When the initial uptake of tetrakis(ethylmethylamido)hafnium after the inhibitor pyridine (100 Pa; a layer with a one-molecule gap in each cell wherever it stays) on bare Cu(111) versus amorphous SiO2 with 4.1 OH per nm² (precursor at 10 Pa) is calculated with transition-state theory on optB88-vdW//r2SCAN+rVV10 (no better than guessing on published processes) (remark: r2SCAN+rVV10 missed its lab check on sticking probabilities; first steps on ideal surfaces, not a film's selectivity; one patch of a glass that a learned potential made; the slab has a lower form; this approach missed its lab check on selectivity; uptake on Cu(111) is rough; uptake on SiO2 may be too high), the log10(R_Cu(111)/R_SiO₂) for uptake at 150 °C is 0.0, the log10(R_Cu(111)/R_SiO₂) for uptake at 250 °C is 0.0 and the log10(R_Cu(111)/R_SiO₂) for uptake at 350 °C is -0.3.